Calculated properties

crystal & case & method & remark & Fermi contact coupling A$_{iso}$ of ¹⁷O [MHz] & smallest-magnitude principal value of the ¹⁷O hyperfine tensor [MHz] & principal ¹⁷O hyperfine coupling constant of intermediate magnitude [MHz] & principal value of A(¹⁷O) with the largest magnitude [MHz] \\
\hline
amorphous InGaZnO$_{4}$ & O atom (neighbours Ga at 1.84 Å (which has 3 O), Zn at 1.95 Å (4 O), Zn at 2.09 Å (4 O), In at 2.56 Å (6 O); 3.19 Å from the defect) at an O vacancy (charge +1; the missing O was bonded to 1 Ga and 2 Zn; nearest metals Ga at 1.7 Å, Zn at 2.1 Å, Zn at 2.4 Å, Ga at 3.2 Å and Ga at 3.4 Å) & r²SCAN & not checked against measurements; a learned potential made the glass; it may ionize in a larger cell; this form is never the stable one in HSE06 & -54.3 & -43.5 & -44.1 & -75.3 \\
amorphous In-Zn-O with In:Zn = 1:3 & O atom (neighbours Zn at 1.94 Å (which has 4 O), Zn at 1.98 Å (4 O), Zn at 2.08 Å (4 O), In at 2.13 Å (3 O); 4.25 Å from the defect) at an O vacancy holding one H (charge 0; as H on metal; the missing O was bonded to 2 In and 2 Zn; nearest metals Zn at 2.0 Å, In at 2.1 Å, In at 2.4 Å, Zn at 3.0 Å and Zn at 3.1 Å) & LAK on r2SCAN geometries & not checked against measurements; a learned potential made the glass; this form is never the stable one in HSE06 & -40.1 & -28.3 & -28.4 & -63.7 \\